Computed values

When dissociative ionization of gas-phase GaH(NH₂) by electron impact to give Ga(NH₂)⁺ + H + 2e⁻ is calculated with r2SCAN-D4//ωB97X-D3(BJ) (remark: not checked against measurements), the thermodynamic energy threshold E_thr at 0 K is 9.97 eV.

When dissociative ionization of gas-phase TeBr(NH₂) by electron impact to give Te(NH₂)⁺ + Br + 2e⁻ is calculated with PBE0-D3(BJ)//ωB97X-D3(BJ) (remark: not checked against measurements; a ground state's spin is unsure), the thermodynamic energy threshold E_thr at 0 K is 10.45 eV.

We ran ωB97M-V//ωB97X-D3(BJ) on the gas-phase ion-pair formation e⁻ + GaHBr → GaH⁺ + Br⁻ + e⁻ (remark: not checked against measurements) and found that its thermodynamic energy threshold E_thr at 0 K is 7.45 eV.

When the gas-phase dissociative ionization e⁻ + SnO2 → SnO⁺ + O + 2 e⁻ is calculated with r2SCAN-D4//ωB97X-D3(BJ) (remark: not checked against measurements), the thermodynamic energy threshold E_thr at 0 K is 12.20 eV.

We ran PBE0-D3(BJ)//ωB97X-D3(BJ) on the gas-phase ion-pair formation e⁻ + YHEt2 → YEt2⁺ + H⁻ + e⁻ (remark: not checked against measurements) and found that its thermodynamic energy threshold E_thr at 0 K is 7.52 eV.

We ran CCSD(T)//ωB97X-D3(BJ) on the gas-phase dissociative ionization e⁻ + HfMeCl2 → HfCl2 + CH3⁺ + 2 e⁻ (remark: not checked against measurements; spin-contaminated) and found that its thermodynamic energy threshold E_thr at 0 K is 12.84 eV.

We ran r2SCAN-D4//ωB97X-D3(BJ) on the gas-phase dissociative electron attachment e⁻ + WF5(OiPr) → WF5⁻ + OiPr (remark: not checked against measurements) and found that its thermodynamic energy threshold E_thr at 0 K is 2.09 eV.

When the gas-phase dissociative electron attachment e⁻ + RuCpMe(CO) → RuMe(CO)⁻ + Cp is calculated with r2SCAN-D4//ωB97X-D3(BJ) (remark: not checked against measurements; a ground state's spin is unsure), the thermodynamic energy threshold E_thr at 0 K is 2.47 eV.